DFT results

crystal & space group & functional & bulk modulus K [GPa] \\
\hline
NaB3Se5 & No. 33 & r2SCAN & 28 \\
ThBeAs2 & P21/c & r2SCAN & 69 \\